- Ba2CaMoO6 (Fm-3m): DFT-r2SCAN density 5.70 g/cm³, energy above competing phases -46 meV/atom, cohesive energy 5.83 eV/atom
- GeNa$_{4}$O$_{4}$ (P$\bar{1}$): DFT-r2SCAN density 3.14 g/cm³, energy above competing phases -123 meV/atom, cohesive energy 4.05 eV/atom
- half-Heusler BiPtY: rev-vdW-DF2 density 10.86 g/cm³, energy above competing phases -136 meV/atom, states at Fermi level 0.03 per eV per atom
- BCl$_{4}$K (Pnma): DFT-r2SCAN density 2.10 g/cm³, energy above competing phases -39 meV/atom, cohesive energy 3.57 eV/atom
- HfN (P63/mmc): DFT-r2SCAN density 13.83 g/cm³, energy above competing phases 53 meV/atom, states at Fermi level 0.21 per eV per atom [measured: HfN (cubic, Fm-3m): density 13.8 g/cm³ (298 K)]
- Sc2RuTe2 (I-42d): DFT-r2SCAN density 6.35 g/cm³, energy above competing phases 145 meV/atom, cohesive energy 4.77 eV/atom, states at Fermi level 0.09 per eV per atom
- O$_{4}$PtW (Cmm2): r2SCAN+rVV10 density 8.81 g/cm³, cohesive energy 5.80 eV/atom
- CdSiY (P$\bar{6}$m2): DFT-r2SCAN density 5.71 g/cm³, energy above competing phases 162 meV/atom, cohesive energy 3.74 eV/atom, states at Fermi level 0.40 per eV per atom
- GaNaSTe (Cc): r2SCAN+rVV10 density 3.98 g/cm³, energy above competing phases 46 meV/atom, cohesive energy 3.31 eV/atom
- AuCaP (P6$_{3}$/mmc): DFT-r2SCAN density 7.13 g/cm³, energy above competing phases -86 meV/atom, cohesive energy 3.98 eV/atom, states at Fermi level 0.05 per eV per atom
- Au$_{4}$Sc (C2/c): DFT-r2SCAN density 15.49 g/cm³, cohesive energy 4.04 eV/atom, states at Fermi level 0.374 per eV per atom
- O$_{6}$SrTa$_{2}$ (Pbam): DFT-r2SCAN density 7.54 g/cm³, energy above competing phases 25 meV/atom, cohesive energy 7.13 eV/atom
- InZr (P4/mmm): DFT-r2SCAN density 7.80 g/cm³, states at Fermi level 0.57 per eV per atom
- Na2ThF6 (P321): DFT-r2SCAN density 5.54 g/cm³, energy above competing phases -34 meV/atom, cohesive energy 5.32 eV/atom
- Co$_{2}$Ge$_{4}$YZr (Immm): DFT-r2SCAN density 7.38 g/cm³, energy above competing phases -31 meV/atom, cohesive energy 4.96 eV/atom, states at Fermi level 0.40 per eV per atom
- Se$_{4}$Sn$_{2}$Sr (Ama2): r2SCAN+rVV10 density 5.18 g/cm³, energy above competing phases 32 meV/atom, cohesive energy 3.79 eV/atom [measured: Se4Sn2Sr (orthorhombic): density 5.245 g/cm³ (X-ray density)]
- AuLiSb (F$\bar{4}$3m): DFT-r2SCAN density 8.54 g/cm³, energy above competing phases -90 meV/atom, cohesive energy 3.02 eV/atom, states at Fermi level 0.37 per eV per atom
- Ca2HgF6 (P-3m1): r2SCAN+rVV10 density 5.38 g/cm³, energy above competing phases 1 meV/atom, cohesive energy 4.58 eV/atom
- α-SnSe (Pnma): vdW-DF3-opt2 density 6.07 g/cm³, energy above competing phases -92 meV/atom [measured: density 6.18 g/cm³ (orthorhombic)]
- F$_{2}$Ge$_{2}$O (C2/m): r2SCAN+rVV10 density 4.19 g/cm³, energy above competing phases 71 meV/atom, cohesive energy 4.38 eV/atom
- RbSc$_{5}$Te$_{8}$ (C2/m): r2SCAN+rVV10 density 5.03 g/cm³, energy above competing phases -17 meV/atom, cohesive energy 4.46 eV/atom
- AgPb$_{4}$Pd (I422): DFT-r2SCAN density 11.64 g/cm³, energy above competing phases 35 meV/atom, cohesive energy 3.13 eV/atom, states at Fermi level 0.40 per eV per atom
- Cl$_{4}$I$_{2}$Rb$_{2}$Se (I4/m): r2SCAN+rVV10 density 3.72 g/cm³, energy above competing phases 37 meV/atom, cohesive energy 2.57 eV/atom
- FeSiTh (P4/nmm): DFT-r2SCAN density 9.12 g/cm³, energy above competing phases 3 meV/atom, cohesive energy 5.60 eV/atom, states at Fermi level 0.58 per eV per atom
- In$_{4}$Sr (I4/mmm): DFT-r2SCAN density 6.22 g/cm³, energy above competing phases -12 meV/atom, cohesive energy 2.69 eV/atom, states at Fermi level 0.18 per eV per atom
- CH$_{2}$N$_{2}$ (Fdd2): DFT-r2SCAN density 2.53 g/cm³, energy above competing phases 221 meV/atom, cohesive energy 4.35 eV/atom
- B$_{3}$LaMgSi (P4/mmm): DFT-r2SCAN density 4.18 g/cm³, energy above competing phases 23 meV/atom, cohesive energy 5.38 eV/atom, states at Fermi level 0.19 per eV per atom
- orthorhombic Bi$_{2}$O$_{5}$Si (Cmc2$_{1}$): DFT-r2SCAN density 7.82 g/cm³, energy above competing phases 11 meV/atom, cohesive energy 4.91 eV/atom
- HTa (Cccm): DFT-r2SCAN density 14.79 g/cm³, energy above competing phases 7 meV/atom, cohesive energy 5.35 eV/atom, states at Fermi level 0.21 per eV per atom [measured: HTa (phase not stated): density 15.1 g/cm³ (given as specific gravity)]
- CdF$_{4}$Na$_{2}$ (I$\bar{4}$2d): DFT-r2SCAN density 4.66 g/cm³, cohesive energy 3.70 eV/atom
- S$_{2}$SeTa (P2$_{1}$/m): vdW-DF3-opt2 density 6.94 g/cm³, energy above competing phases 13 meV/atom, states at Fermi level 0.19 per eV per atom
- K$_{2}$Mg$_{2}$O$_{3}$ (P2$_{1}$/c): r2SCAN+rVV10 density 2.80 g/cm³, energy above competing phases 32 meV/atom, cohesive energy 4.23 eV/atom